Calculated properties

## trigonal Ti28Au12Si2C21 (P-3)
r²SCAN results
formation energy: -0.81 eV per atom

## trigonal Ni9CdInSnN3 (P3m1), (01-11) face, slab: large
r²SCAN results
energy of hydrogen adsorption with the regularized-restored SCAN (r²SCAN) functional: -0.39 eV

## rhombohedral Y2Cu2O2(OH)SeS (R3m)
r2SCAN+D4 results
rigidity modulus: 36 GPa
Young's modulus E: 94 GPa

## rhombohedral MgGa2Si(BO3)4 (R-3)
r²SCAN results
net spin moment: 0.00 μB per atom

## orthorhombic LiCdTeBr (Pmn2_1), selenium atom occupying a bromine lattice site (SeBr)
the study of a defect (r2SCAN, against HSE06's band edges, with one trapped carrier's self-interaction removed) results
defect formation energy for a midgap Fermi level, minimized over the allowed atomic chemical potentials: -0.11 eV

## cubic Hf3GeO8 (P-43m), oxygen vacancy defect (VO)
the study of a defect (r2SCAN, against HSE06's band edges) results
defect formation energy for a midgap Fermi level, minimized over the allowed atomic chemical potentials: 1.68 eV

## orthorhombic BaIn2O4 (Pnma), (100) face
r²SCAN results
VBM depth below vacuum: 3.33 eV

## TaSb3O10 (P1)
r²SCAN results
net spin moment: 0.00 μB per atom

## tetragonal Mn13Si3 (P4mm)
r²SCAN results
remark: the magnetic order is undecided
net spin moment: 0.00 μB per atom

## triclinic K(HNO3)2(NO3) (P1), no spin
r2SCAN+rVV10 results
V/N: 12.6 Å³/atom

## monoclinic Lu2Sc4WN8 (Cm), (001) face
r²SCAN results
E_surf: 1.22 J/m2

## monoclinic NaLa2CoO6 (P2_1/c), element: O
r²SCAN results
formation energy of a surface O vacancy: -0.03 eV